DFT results

1. SrBaCu2As2 (P-3m1): r²SCAN volume 23.7 Å³/atom
2. LaYPd2 (Fm-3m), on the lattice of LaYAg2: r²SCAN mean distance to the nearest neighbour 3.230 Å, mean distance from the Pd site to its 8 nearest neighbours 3.230 Å